Calculated properties

formula; case; theory; remark; ionization potential [eV]
Mo4Se7S; sheet; r²SCAN; doubtful; 5.55
HfZrSeS3O2; sheet, +2% biaxial strain in its plane; PBEsol; doubtful; 5.40
W2MoS4Se2; two-dimensional (2D) nanosheet, biaxially strained in plane by +2%; HSE06@PBE; doubtful; 6.00
gallium selenide; two-dimensional (2D) nanosheet, cell parameters taken from GaS; PBEsol; -; 5.75
SnBiSbTe4; two-dimensional (2D) nanosheet, uniaxial strain of +3% in the sheet plane, transverse to the shortest primitive vector, no Poisson relaxation; LAK; doubtful; 5.07
FeGaO2I2; sheet; HSE06; doubtful: the k-points may have missed a band edge, or a crossing of bands; 6.02
GeSSe; two-dimensional (2D) nanosheet; optB88-vdW; doubtful; 6.24
gallium telluride; two-dimensional (2D) nanosheet, cell parameters taken from GaSe; PBEsol; -; 4.36